First-principles data

compound & symmetry & case & theory & remark & result \\
\hline
one N2 molecule on free-standing monolayer h-BN with a ten-atom hole (two fused rings) whose 8 rim atoms each carry one H & - & the relaxed defect's two sides differ, and one is called the upper & HSE06-D3(BJ) on r2SCAN+rVV10 geometries & r2SCAN+rVV10 missed its lab check on the few such cases measured & adsorption energy (in its physisorption well on the upper side, negative if bound) -0.113 eV; adsorption energy (in its physisorption well on the way out below, negative if bound) -0.109 eV \\
Si(001)-(2×1) with all other surface sites capped by H & - & reaction SiH3CH3(g) → SiH2CH3* + H* (dissociative adsorption) at the two atoms of one dimer (bare Ge and bare Ge), 2.36 nm² cell & transition-state theory on ωB97M-V//r2SCAN+rVV10 with a CCSD(T) cluster correction & r2SCAN+rVV10 missed its lab check on barriers & decadic logarithm of the rate per available site in 1/s, from the gas phase over the barrier, at 1 Torr and 400 °C 0.2; decadic logarithm of the rate per available site in 1/s, from the gas phase over the barrier, at 1 Torr and 600 °C 0.7; decadic logarithm of the rate per available site in 1/s, from the gas phase over the barrier, at 1 Torr and 800 °C 1.0; decadic logarithm of the rate per available site in 1/s, from the gas phase over the barrier, at 1 Torr and 1000 °C 1.3; log10 k_ads→TS (k in s⁻¹) at 400 °C 7.6; log10 k_ads→TS (k in s⁻¹) at 600 °C 8.6 \\
reaction [MoO2F3(H2O)]⁻(aq) ⇌ [MoO2F3(OH)]²⁻(aq) + H⁺(aq) & - & - & ωB97M-V/SMD//B3LYP-D4 with 12 explicit outer waters & this method missed its lab check; the method's mean absolute error on like measurements is 1.6 log units & negative base-10 logarithm of the acid dissociation constant at 25 °C 6.7; standard reaction Gibbs energy at 25 °C 38.5 kJ mol⁻¹ \\
charge-compensated Sc-doped tetragonal Hf0.5Zr0.5O2 (P42/nmc) with Sc on 6.25% of cation sites and vacancies on 1.56% of O sites & - & clamped to the polar phase's (111) plane at 0% biaxial strain, in its own lowest orientation, one quasi-random Hf15Zr15Sc2O63 cell & r2SCAN+rVV10 & - & ρ 8.052 g cm⁻³; effective frequency of the polar phonons 197 1/cm \\
a-SiO2 slab with 4.1 surface OH per nm² & - & reaction O-H* + Hf(MeCp)2Me2 → O-Hf(MeCp)2Me* + CH4 (Hf(MeCp)2Me2 = dimethylbis(methylcyclopentadienyl)hafnium), 1.45 nm² cell, gas at 10 Pa & transition-state theory on r2SCAN+rVV10 & not checked against measurements; one patch of a glass that a learned potential made; the slab has a lower form & E_a for desorption of the gaseous product (Arrhenius, 250 °C) 0.06 eV; log10 of the pre-exponential factor for product desorption in s⁻¹ at 250 °C 13.0; log10 of the desorption rate constant of the gaseous product in s⁻¹ at 250 °C 12.4 \\
Σ29 (423)[11-2] symmetric tilt grain boundary in L12 Al3Sc & - & - & r2SCAN + Landauer transport & this method missed its lab check on pure metals' clean boundaries & specific resistance (resistance × area) 1.97 fΩ m²; 1 − T̄ (T̄ = mean electron transmission probability) 52.3 %; specific Landauer conductance (per unit area) 0.2659 ×10¹⁵ S/m² \\
near-interface Si dangling-bond defect (two Ge neighbors, one Si neighbor) in HfO2/SiO2/strained Si0.75Ge0.25(001) (lattice-matched in plane to Si) & - & 0.6 Å into the Si0.75Ge0.25 from interface 4, the lower (001) face of Si0.75Ge0.25 against SiO2, total charge -1, reaction: Si-H + H in a bond of the channel → bare Si + H2 & r2SCAN + harmonic transition-state theory & one path at one site in one model; the bonds that change differ from those named; only H's modes are counted, with one too many at the saddle; no tunnelling; the same calculation in HSE06 missed its lab check & deuterium kinetic isotope effect (k_H/k_D) on the forward rate constant at 125 °C 1.7; deuterium kinetic isotope effect (k_H/k_D) on the forward rate constant at 400 °C 1.3; k_H/k_D for the reverse reaction at 125 °C 1.6; k_H/k_D for the reverse reaction at 400 °C 1.5 \\
amorphous In-Ga-Zn-O (In:Ga:Zn = 1:4:1) & - & In atom (with a share of the trapped electrons; neighbours O at 2.10, 2.12, 2.16 and 2.35 Å; nearest metal Ga at 2.74 Å; 1.77 Å from the defect) at an O vacancy holding one H (charge -1; as H on metal; the missing O was bonded to 1 In and 2 Ga; nearest metals Ga at 1.7 Å, In at 1.8 Å, Ga at 2.3 Å, Ga at 3.2 Å and Ga at 3.3 Å) & r2SCAN & a learned potential made the glass; metals trap two of the electrons, and in HSE06 such forms are almost never as stable as charge +1 & gain ΔN_s in sphere-integrated s-state occupation, referenced to the same atom in the defect-free system 0.10 \\
HfSiO4 & I41/amd & interstitial H, with the pure elements as reservoirs & r2SCAN with HSE06 band edges & a lower state may be missing; not checked against measurements & defect formation enthalpy with the Fermi energy at midgap 1.04 eV; favoured charge state with the Fermi energy at the middle of the band gap 1 e \\
diamond cubic silicon & - & H(i)–Au(Si) complex, charge -1, spin 1/2, about C1 symmetry, nucleus: Si with 4 Si at 2.36 to 2.37 Å, 3.81 Å from the atom with the most spin & HSE06 & the isotropic part lacks core polarization & ²⁹Si a_iso -26.7 MHz; anisotropic ²⁹Si hyperfine constant b (A∥ = a + 2b) -4.52 MHz \\
gaseous CrOF2⁺ & - & doublet, cation of: difluorooxochromium & ωB97X-D3(BJ) & - & r(Cr-O) 1.491 Å; centre-to-ligand Cr–F distance 1.658 Å; angle subtended at Cr by two F atoms 112 °; bond angle ∠(F–Cr–O) 111 ° \\
phosphosilicate glass with one P to eight Si (modelled as Si32P4O74) & - & one Ar atom & r2SCAN+rVV10 & not checked against measurements; the glass is a bond-switching model & 5-cell median of the bottleneck energy on the easiest permeation path through the glass, relative to the permeant in vacuum 1.03 eV; E_perm incl. ZPE (top of easiest path through the glass vs. free gas, median of 5 cells) 1.06 eV; activation energy for diffusion, from the most stable site to the top of the easiest path through the glass (median of 5 cells) 1.27 eV; ZPE-corrected E_a for diffusion (energy maximum on the lowest-barrier route through the amorphous solid, relative to the deepest site, median of 5 cells) 1.29 eV \\
1T-ZrS2 (monolayer, free-standing), defect: Ni adatom & - & - & dielectric-dependent range-separated hybrid r2SCAN & depends on the cell's size; such values missed their lab check & acceptor ionization energy (0/-) 2.51 eV; (0/-) acceptor level below the conduction band 0.35 eV; ε(0/-1) vs. vacuum -5.00 eV; (-/2-) double acceptor level above the valence band 2.90 eV; (-/2-) double acceptor level below the conduction band -0.04 eV; ε(-1/-2) vs. vacuum -4.61 eV \\
first transition state in the aqueous cleavage of the Si-N bond of Si(OSiH3)2(OH)-NHSiH3 (a cluster model of silicon oxynitride) by H3PO4 & - & 3 further explicit waters, etchant at 1 mol/L, associative path; at this point: Si-O forms & B3LYP-D4/C-PCM & - & distance between the central Si and the leaving N 1.855 Å; imaginary frequency magnitude 66 1/cm; incipient Si–O bond length 2.449 Å; entering group–reaction centre–leaving group angle 177 ° \\
gas-phase EI fragmentation C2H3 + e⁻ → [CH2C]⁺ + H + 2e⁻ & - & parent molecule: vinyl radical & r2SCAN-D4//ωB97X-D3(BJ) & not checked against measurements & thermochemical onset at 0 K 14.76 eV \\
pre-reaction complex of the gas-phase protolysis ZnCl2 + CH3OH → Zn(CH3O)Cl + HCl & - & singlet & ωB97X-D3(BJ) & - & S − ΣS(free reactants) at 298 K, 1 bar -116.9 J/(mol K); sum of Hirshfeld atomic charges Σq over the fragment from reactant 1 -0.19 e \\
amorphous InGaZnO4 with a low mass density of 5.53 g cm⁻³ & - & Ga atom (bonded to 4 O; 2.66 Å from the defect) at an O vacancy holding one H (charge +1; as H on metal; the missing O was bonded to 1 In, 1 Ga and 1 Zn; nearest metals Zn at 1.9 Å, In at 2.1 Å, Ga at 2.7 Å, Zn at 3.4 Å and Zn at 3.4 Å) & LAK on r2SCAN geometries & such values missed their lab check; a learned potential made the glass; includes a lasting rearrangement of the glass & gallium-71 quadrupolar coupling C_Q 19.2 MHz \\
La-substituted Al0.83Sc0.17N in the rocksalt structure (La cation-site fraction 2.08%) & - & stress-free, one quasi-random Al39Sc8LaN48 cell & PBEsol & the same calculation in r2SCAN+rVV10 missed its lab check & energy above the wurtzite phase 179.7 meV per formula unit \\
hexagonal gallium nitride & - & V(Ga) center, net spin 3 μB at charge 0 and 2 μB at charge -1 & HSE06 & the spin is unsure; the carrier changes its orbital on the way; from an extrapolated curve; such barriers missed their lab check, and real ones can be far lower & ΔE_b for electron capture, q = 0 (classical, from potential energy curves along the configuration coordinate) 0.58 eV; classical barrier to hole trapping by the defect in charge state -1, from configuration-coordinate curves 0.62 eV \\
CHCCHCC adsorbate on Mo(110) & - & - & optB88-vdW//rev-vdW-DF2 & the same calculation in rev-vdW-DF2 missed its lab check & E_f (vs. CH4(g), H2(g)) 4.24 eV \\
CoSi2 & Fm-3m & Pt on Co's site & r2SCAN + defect scattering theory & not checked against measurements & Δρ_0/c in the dilute limit 2.54 μΩ cm per at.% \\
asymmetric 61.9° grain boundary (1 -5 5)/(-7 -1 1) (Σ17) in bcc W & - & - & r2SCAN & a lower structure may exist & distance from the center of the largest interstitial hole to the nearest nucleus 2.22 Å \\
HfO2 & Pca21 & Ta on Hf's site, net spin 0 μB at charge -3 and 1 μB at charge -4 & r2SCAN & such values missed their lab check & energy released on relaxing charge state -3 from the equilibrium geometry of charge state -4 to its own 1.18 eV; S_HR in charge state -3, from the geometry of charge state -4 55; effective phonon energy at charge -3, -3/-4 configuration coordinate 17 meV; effective phonon energy at charge -4, -3/-4 configuration coordinate 14 meV; photoluminescence linewidth at 0 K for recombination of a valence-band hole with the defect in charge state -4 0.40 eV \\
Ru (0001), bare & - & reaction Ru(EtCp)2 → C14H17Ru* + H* (by C-H scission; Ru(EtCp)2 = bis(ethylcyclopentadienyl)ruthenium) at a full inhibitor layer of bis(dimethylamino)dimethylsilane (bound by SiMe2(NMe2)2 → SiC6H17N2* + ½ H2; 1.9 per nm²), 1.57 nm² cell & r2SCAN+rVV10 & not checked against measurements; the inhibitors move aside, over an unknown barrier & reaction energy from the separated reactants to the adsorbed products -0.40 eV \\